First-principles data

Q: What does HSE give for a LaAuIn(010) slab in Pnma (slab thickness = 9.6 Å) (remark: doubtful: the gap is so narrow that the bands may be crossed or inverted)?
A: The calculated electronic band gap is 0.08 eV.

Q: What does HSE give for a film, in (001) orientation, of CrAl<sub>2</sub> (thickness ≈ 12 Å, Ga substituted for the outermost Al) (remark: doubtful)?
A: The E<sub>vac</sub> − E<sub>F</sub> is 4.56 eV.